Compound & System & Theory & Remark & VBM depth below vacuum [eV] \\
\hline
WSSe & neutral antisite tungsten on the sulfur sublattice (W(S)) in a sheet, 36-atom host supercell & hybrid DFT (HSE06) & doubtful & 4.8 \\